Computed values

- barium tin telluride BaSn₄Te₅ (R3̄m): r2SCAN+rVV10 net magnetic moment μ 0.0 μ_B/atom